formula & symmetry & functional & electronic density of states near the Fermi level (within about 0.4 eV) [states/eV per atom] \\
\hline
monoclinic NiCoW & C2 & PBEsol & 0.945 \\